DFT results

1. gaseous RuF2Cl, name: chlorodifluororuthenium: ωB97M-V//ωB97X-D3(BJ) (remark: not checked against measurements) ionisation energy (vertical) 10.58 eV, vertical electron affinity (VEA) 2.79 eV, AEA 3.19 eV, vertical electron detachment energy of the anion 4.19 eV
2. gaseous Mg(iPr)Cl, name: chloro(isopropyl)magnesium: r2SCAN-D4//ωB97X-D3(BJ) (remark: not checked against measurements) ionisation energy (vertical) 8.42 eV, adiabatic ionization potential 7.69 eV, AEA 0.75 eV, vertical electron detachment energy of the anion 1.25 eV
3. gaseous Ru(OMe)2, name: dimethoxoruthenium: CCSD(T)//ωB97X-D3(BJ) (remark: not checked against measurements; spin-contaminated) ionisation energy (vertical) 8.35 eV
4. gaseous YCl2(SMe), name: dichloro(methanethiolato)yttrium: B2GP-PLYP-D3(BJ)//ωB97X-D3(BJ) (remark: not checked against measurements) ionisation energy (vertical) 9.32 eV, adiabatic ionization potential 8.63 eV, vertical electron affinity (VEA) 1.19 eV, AEA 1.34 eV, vertical electron detachment energy of the anion 1.49 eV
5. gaseous InBr3(py), name: tribromo(pyridine)indium: r2SCAN-D4//ωB97X-D3(BJ) (remark: not checked against measurements) ionisation energy (vertical) 9.13 eV, adiabatic ionization potential 8.85 eV, vertical electron affinity (VEA) 0.94 eV, AEA 1.45 eV, vertical electron detachment energy of the anion 1.75 eV
6. gaseous Zn(allyl)2, name: bis(allyl)zinc: r2SCAN-D4//ωB97X-D3(BJ) (remark: not checked against measurements) ionisation energy (vertical) 7.54 eV, adiabatic ionization potential 7.30 eV, adiabatic electron affinity (anion optimises to a rearranged structure) 0.25 eV, VDE of the anion after isomerisation 0.93 eV
7. gaseous COF2, name: carbonyl fluoride: B2GP-PLYP-D3(BJ)//ωB97X-D3(BJ) ionisation energy (vertical) 13.63 eV, adiabatic ionization potential 12.91 eV
8. gaseous Ge(SMe)4, name: tetrakis(methanethiolato)germane: ωB97M-V//ωB97X-D3(BJ) (remark: not checked against measurements) ionisation energy (vertical) 8.85 eV, adiabatic ionization potential 8.23 eV, AEA 0.58 eV, vertical electron detachment energy of the anion 2.01 eV
9. gaseous VOBr3, name: tribromooxovanadium: ωB97M-V//ωB97X-D3(BJ) (remark: not checked against measurements) ionisation energy (vertical) 10.71 eV, adiabatic ionization potential 10.56 eV
10. gaseous ZnH(OMe), name: hydrido(methoxo)zinc: B2GP-PLYP-D3(BJ)//ωB97X-D3(BJ) (remark: not checked against measurements) ionisation energy (vertical) 9.82 eV, adiabatic ionization potential 9.43 eV
11. gaseous HfF(NMe2)2, name: bis(dimethylamido)fluorohafnium: r2SCAN-D4//ωB97X-D3(BJ) (remark: not checked against measurements) ionisation energy (vertical) 6.24 eV, adiabatic ionization potential 6.02 eV, vertical electron affinity (VEA) 0.23 eV, AEA 0.24 eV, vertical electron detachment energy of the anion 0.37 eV
12. gaseous Hf(CF3)Cl3, name: trichloro(trifluoromethyl)hafnium: B2GP-PLYP-D3(BJ)//ωB97X-D3(BJ) (remark: not checked against measurements) ionisation energy (vertical) 11.32 eV, adiabatic ionization potential with rearrangement of the cation 9.80 eV, vertical electron affinity (VEA) 0.98 eV, AEA 1.50 eV, vertical electron detachment energy of the anion 2.42 eV
13. gaseous SiF2(SMe), name: difluoro(methanethiolato)silicon: CCSD(T)//ωB97X-D3(BJ) (remark: not checked against measurements) ionisation energy (vertical) 8.75 eV, adiabatic ionization potential 7.51 eV, vertical electron affinity (VEA) 1.41 eV, AEA 2.24 eV, vertical electron detachment energy of the anion 2.99 eV
14. gaseous OsMe, name: methylosmium: PBE0-D3(BJ)//ωB97X-D3(BJ) (remark: not checked against measurements) ionisation energy (vertical) 7.64 eV, adiabatic ionization potential 7.68 eV, vertical electron affinity (VEA) 1.03 eV
15. gaseous GeCl3(NHtBu), name: (tert-butylamino)trichlorogermane: B2GP-PLYP-D3(BJ)//ωB97X-D3(BJ) (remark: not checked against measurements) ionisation energy (vertical) 9.44 eV, AEA 1.29 eV, vertical electron detachment energy of the anion 3.02 eV
16. gaseous HfH3Cl, name: chlorotrihydridohafnium: PBE0-D3(BJ)//ωB97X-D3(BJ) (remark: not checked against measurements) ionisation energy (vertical) 10.84 eV, adiabatic ionization potential with rearrangement of the cation 8.91 eV, vertical electron affinity (VEA) 0.53 eV, AEA 0.70 eV, vertical electron detachment energy of the anion 1.23 eV
17. gaseous Zr(NH2)(NMe2)2, name: amidobis(dimethylamido)zirconium: PBE0-D3(BJ)//ωB97X-D3(BJ) (remark: not checked against measurements) ionisation energy (vertical) 5.38 eV, adiabatic ionization potential 5.33 eV, AEA 0.01 eV, vertical electron detachment energy of the anion 0.16 eV
18. gaseous SbOCl3, name: trichlorooxoantimony: B2GP-PLYP-D3(BJ)//ωB97X-D3(BJ) (remark: not checked against measurements) ionisation energy (vertical) 10.97 eV, adiabatic ionization potential 10.31 eV, vertical electron affinity (VEA) 1.79 eV, AEA 3.04 eV, vertical electron detachment energy of the anion 4.13 eV
19. gaseous CrOF2, name: difluorooxochromium: ωB97M-V//ωB97X-D3(BJ) (remark: not checked against measurements) ionisation energy (vertical) 11.77 eV, adiabatic ionization potential 11.35 eV, vertical electron affinity (VEA) 1.92 eV, AEA 2.46 eV
20. gaseous SiFClI, name: chlorofluoroiodosilyl radical: CCSD(T)//ωB97X-D3(BJ) (remark: not checked against measurements) ionisation energy (vertical) 8.86 eV, vertical electron affinity (VEA) 1.99 eV, AEA 2.98 eV, vertical electron detachment energy of the anion 3.64 eV
21. gaseous BBr2I, name: dibromoiodoborane: CCSD(T)//ωB97X-D3(BJ) ionisation energy (vertical) 9.82 eV, adiabatic ionization potential 9.72 eV
22. gaseous MoCl3Br2, name: dibromotrichloromolybdenum: CCSD(T)//ωB97X-D3(BJ) (remark: not checked against measurements; a large triples correction) ionisation energy (vertical) 8.97 eV
23. gaseous XeF4, name: xenon tetrafluoride: PBE0-D3(BJ)//ωB97X-D3(BJ) (remark: not checked against measurements) ionisation energy (vertical) 12.86 eV, adiabatic ionization potential 12.39 eV, vertical electron affinity (VEA) 1.53 eV, AEA 3.37 eV, vertical electron detachment energy of the anion 4.77 eV
24. gaseous ZrF4(AsH3), name: (arsine)tetrafluorozirconium: B2GP-PLYP-D3(BJ)//ωB97X-D3(BJ) (remark: not checked against measurements) ionisation energy (vertical) 11.39 eV, adiabatic ionization energy (cation is a weakly bound complex of fragments) 9.60 eV, AEA 0.36 eV, vertical electron detachment energy of the anion 1.29 eV
25. gaseous IrOCl2, name: dichlorooxoiridium: PBE0-D3(BJ)//ωB97X-D3(BJ) (remark: not checked against measurements) ionisation energy (vertical) 9.85 eV, adiabatic ionization potential 9.67 eV, AEA 2.75 eV, vertical electron detachment energy of the anion 3.37 eV
26. gaseous BMe(NEtMe), name: (ethylmethylamido)(methyl)boron: ωB97M-V//ωB97X-D3(BJ) (remark: not checked against measurements) ionisation energy (vertical) 6.76 eV, adiabatic ionization potential 5.39 eV
27. gaseous GaH(OH)2, name: hydridodihydroxogallium: PBE0-D3(BJ)//ωB97X-D3(BJ) (remark: not checked against measurements) ionisation energy (vertical) 11.02 eV, adiabatic ionization potential 10.35 eV, AEA 0.29 eV, vertical electron detachment energy of the anion 1.33 eV
28. gaseous Hf(NCO), name: (isocyanato)hafnium: PBE0-D3(BJ)//ωB97X-D3(BJ) (remark: not checked against measurements) ionisation energy (vertical) 6.89 eV, adiabatic ionization potential 6.65 eV, vertical electron affinity (VEA) 0.59 eV, AEA 0.61 eV, vertical electron detachment energy of the anion 0.83 eV
29. gaseous SBr, name: sulfur monobromide: r2SCAN-D4//ωB97X-D3(BJ) (remark: not checked against measurements) ionisation energy (vertical) 9.30 eV, vertical electron affinity (VEA) 2.24 eV, AEA 2.37 eV, vertical electron detachment energy of the anion 2.45 eV
30. gaseous Rh(NH2)(chd), name: amido(1,3-cyclohexadiene)rhodium: ωB97M-V//ωB97X-D3(BJ) (remark: not checked against measurements) ionisation energy (vertical) 7.46 eV, adiabatic ionization potential 7.04 eV, AEA 0.37 eV, vertical electron detachment energy of the anion 0.76 eV
31. gaseous MnH(CO)3, name: tricarbonylhydridomanganese: PBE0-D3(BJ)//ωB97X-D3(BJ) (remark: not checked against measurements; a ground state's spin is unsure) ionisation energy (vertical) 7.61 eV, adiabatic ionization potential 7.27 eV, vertical electron affinity (VEA) 1.29 eV, AEA 1.68 eV
32. gaseous RhCp(CNMe), name: (cyclopentadienyl)(methyl isocyanide)rhodium: ωB97M-V//ωB97X-D3(BJ) (remark: not checked against measurements; a ground state's spin is unsure) ionisation energy (vertical) 6.07 eV, adiabatic ionization potential 5.79 eV, vertical electron affinity (VEA) 0.44 eV, AEA 1.07 eV